Task: estimate the PET-OMat-S (machine-learned potential) result for Mg2RuCu (P4/mmm) (+1% biaxial strain in the (110) plane).
Answer: strain energy Es 1.559 meV atom⁻¹ and mean biaxial stress (tension positive) 1.656 GPa

Task: estimate the MACE-MPA-0 (machine-learned potential) result for Mg2CdSnSe4 (Pmm2).
Answer: ΔEf -0.82 eV per atom

Q: What does r2SCAN give for NaGaAs (C2/m)?
A: The mean atomic volume is 21.8 Å3/atom.

Q: What does LDA give for Sr₂CoO₂ClI (I4mm) (remark: doubtful: it includes the strain energy of another functional's geometry)?
A: The ΔEf is -2.39 eV per atom.

Q: What does rSCAN give for CrRu (Pm3̄m)?
A: The mean atomic volume is 13.4 Å3/atom.

Task: estimate the PBEsol result for ScGaNb₂O₈ (P1̄) (ε_biax = +4.5% in the (010) plane).
Answer: hole conductivity effective mass (directional harmonic mean) 1.816 m_0, strain energy Es 42.98 meV atom⁻¹ and mean biaxial stress (tension positive) 13.69 GPa

Q: What does vdW-DF-cx give for cubic AlN (F4̄3m) (pressurized to 3 GPa)?
A: The computed bandgap is 3.27 eV.
In the lab, AlN (zinc blende, F-43m) at ambient pressure shows a band gap of 5.34 eV (indirect).

Q: What does r²SCAN+D3(BJ) give for C₂N₂Se (Cmce) (pressurized to 6 GPa)?
A: The a is 8.792 Å, the unit-cell edge length b is 6.606 Å, the cell parameter along the c axis is 10.79 Å, the theoretical density is 2.777 g/cm^3, the average nearest-neighbor distance is 1.288 Å and the d_min(Se–first shell) is 1.839 Å.

Q: What does HSE06 give for SrIn₂O₄ (Ama2)?
A: The me* is 0.35 m_0.

Q: What does r²SCAN+rVV10 give for ordered WS₀.₅Te₀.₇₅Se₀.₇₅ (Pm)?
A: The hole conductivity effective mass (directional harmonic mean) is 0.948 m_0, the isotropic shear modulus μ (Hill approximation) is 37.27 GPa, the aggregate Young's modulus Y (VRH) is 89.33 GPa and the Poisson's ratio (Voigt–Reuss–Hill average) is 0.199.

Q: What does MACE-MPA-0 (machine-learned potential) give for MgYCu₂ (P6₃/mmc)?
A: The mean atomic volume is 19.0 Å3/atom.

Q: What does PBEsol give for Ag₃TeS₃F (R3m) (remark: doubtful)?
A: The me* is 0.44 m_0.

Task: estimate the PBEsol result for Na₂CdPbO₄ (P2/m).
Answer: isotropic shear modulus μ (Hill approximation) 46.02 GPa, aggregate Young's modulus Y (VRH) 116.9 GPa, Poisson's ratio (Voigt–Reuss–Hill average) 0.270, aggregate compressional wave velocity VP 4.656 km/s and polycrystalline transverse sound velocity 2.613 km/s

Q: What does OFR2 give for C₄H₆ (C2/m) (remark: doubtful)?
A: The hole conductivity effective mass (directional harmonic mean) is 1.406 m_0.

Task: estimate the OFR2 result for HfNbMo₂N₄ (P3̄m1) (33% unlike-species pairs, P3̄m1 ordering) (remark: doubtful: it includes the strain energy of another functional's geometry).
Answer: ΔE relative to the P3m1 configuration -0.329 meV atom⁻¹

Q: What does HSE03 give for ZrPtSi₃ (P2/m)?
A: The computed bandgap is 0.00 eV.

Task: estimate the r2SCAN result for K₂Ti₄O₉ (C2/m) (-2.4% [010] uniaxial strain) (remark: doubtful: the k-points may have missed a band edge, or a crossing of bands).
Answer: me* 2.29 m_0

Q: What does PBEsol+D3(BJ) give for RbMgAgTe₂ (I4̄m2)?
A: The computed minimum direct band gap is 1.680 eV.

Task: estimate the MS-B86bl result for Os₂B₃ (P6₃/mmc).
Answer: ΔEf -0.18 eV per atom

Q: What does optB88-vdW give for C₁₆H₂₂N₂O₄S (P1) (pressurized to 4 GPa)?
A: The me* is 0.77 m_0.

Q: What does PBEsol give for HPC-Bi₂O₃?
A: The hole conductivity effective mass (directional harmonic mean) is 2.917 m_0.

Q: What does r2SCAN give for K₃SbO₄ (P4̄3n)?
A: The mean atomic volume is 20.5 Å3/atom.

Q: What does rMS-RPBEl give for Cr₂FeGaN (P4/mmm) (remark: doubtful)?
A: The mean atomic volume is 11.2 Å3/atom.

Q: What does M06-SX give for InAl₂B₂Sb₄As (Imm2)?
A: The computed minimum direct band gap is 1.126 eV.

Task: estimate the r²SCAN-L result for Ir₃NiCu₂ (P4mm).
Answer: near-Fermi-level density of states (DOS, window half-width ≈ 0.2 eV) 0.968 states/eV per atom

Q: What does HSE06 give for Cd₂Zr₃O₈ (C2/m) (ε_biax = +1% in the (010) plane)?
A: The a is 10.80 Å, the unit-cell edge length b is 6.401 Å, the cell parameter along the c axis is 5.584 Å, the theoretical density is 5.543 g/cm^3, the average nearest-neighbor distance is 2.103 Å and the d_min(O–first shell) is 2.050 Å.

Q: What does LDA give for Co₅Ir (P4/mmm)?
A: The near-Fermi-level density of states (DOS, window half-width ≈ 0.2 eV) is 1.356 states/eV per atom, the spin polarization around the Fermi energy is -30.91 %, the max. atomic spin moment ms is 1.597 μ_B and the element-resolved orbital moment for the most magnetic element is 0.069 μ_B.

Task: estimate the MVS result for TiS (P6̄m2) (ε_biax = +1.6% in the (112̄0) plane).
Answer: near-Fermi-level density of states (DOS, window half-width ≈ 0.2 eV) 0.153 states/eV per atom and Fermi-surface average of vF 2.341 10⁵ m/s

Q: What does HISS give for Nb₂V₃Mo (R3̄m) (at the lattice parameters of Nb₂Cr₃Mo)?
A: The computed bandgap is 0.00 eV.

Task: estimate the MACE-MPA-0 (machine-learned potential) result for Au₂AsPS₈ (P4̄).
Answer: ΔEf 0.05 eV per atom

Q: What does r2SCAN give for In2GaAlS4 (I-4)?
A: The hole conductivity effective mass (directional harmonic mean) is 0.545 m_0.

Task: estimate the r2SCAN result for FeBi₂O₆ (Pnnm) (pressurized to 20 GPa).
Answer: magnetization M 0.11 μB per atom